Task: estimate the r²SCAN result for HfSi2 (Cmcm) (remark: not checked against measurements).
Answer: bulk Sharvin conductance per unit area in the [1-10] direction at 300 K 0.243 ×10¹⁵ S/m²